Simulation summary

Formula & System & Method & Remark & Penetration of the Fermi level into the rigid conduction band of the undoped host filled with as many electrons [eV] & Density of states at the Fermi energy for a rigid-band model of the pristine host with equal electron density [per eV per cm³] \\
\hline
Nb-substituted ZnO (P63mc, Zn-site dopant fraction 2.78%, dopant concentration 1.2×10²¹ cm⁻³) & periodic array of neutral dopants, at the undoped r2SCAN lattice, site symmetry m, no spin-orbit coupling & r2SCAN & not checked against measurements; another form is close in energy, and other methods may prefer it; dopant states pin the Fermi level, so the carrier count is an estimate & 1.376 & 2.4e+21 \\